Computed values

tetragonal KLiAgVO4 (#82) was studied in optB88-vdW (remark: doubtful: it includes the strain energy of another functional's geometry), where its enthalpy of mixing ΔH_mix from the I-42m end members KAg2VO4 and KLi2VO4 equals -20.78 meV/atom.
Within rMS-RPBEl, a sheet of GeBiTe3 (P-31m) (4 layers) is found to have an electron affinity χ of 4.25 eV.
Within DFT (r2SCAN), monoclinic TiNb4 (#12) is found to have a mean density of states in a window of roughly ±0.2 eV centred on EF of 1.376 states/eV per atom.
Within DFT (PBEsol), a (0 1 0)-oriented surface of orthorhombic In2Al (#70) (7.2 Å thick) is found to have a work function of 4.11 eV.
tetragonal Fe4Co3Pd (#141) was studied in EAM (force field) (remark: without LO-TO splitting), where its top zone-centre optical mode equals 308 cm⁻¹.
Within hybrid DFT (HSE06), a (0 1 0)-oriented surface of orthorhombic Ta3Nb2Fe (#65) (13.5 Å thick) is found to have a computed electronic band gap of 0.00 eV.
Within EAM (force field), a (1 1 0)-oriented surface of tetragonal Mg2ZrTi (#99) (8.4 Å thick) is found to have a specific surface energy of 1.02 J m-2.
Sb substituting for Se (site 3 of 7) in Ta2W2SSe7 (P3m1) (1 in 21) was studied in MS0, where its mean density of states in a window of roughly ±0.4 eV centred on EF equals 0.491 states/eV per atom.
monoclinic NbW3S7Se (#8) was studied in HSE06+D3(BJ), where its mean density of states in a window of roughly ±0.4 eV centred on EF equals 0.208 states/eV per atom.
Tellurium substituting for selenium in monoclinic Mg6S5Se (#12) (1 of 6 replaced) was studied in DFT-LDA (remark: doubtful: it includes the strain energy of another functional's geometry), where its ΔE_sub equals 1.50 eV.
A neutral cadmium-on-tellurium antisite defect in trigonal Cd2SeTe (#156) (36-atom cell, chemical potentials of the pure elements) was studied in DFT (PBEsol), where its E_f equals 2.75 eV.
The (101) surface of B11 TiAg (P4/nmm) (5.4 Å film) was studied in hybrid DFT (HSE06) (remark: doubtful), where its mean density of states in a window of roughly ±0.2 eV centred on EF equals 0.889 states/eV per atom.